Calculated properties

We ran HSE06@PBE on W3MoO12 (Pmmm) (+1.6% biaxial strain in the (010) plane, other dimensions held) and found that its computed E_gap is 1.89 eV.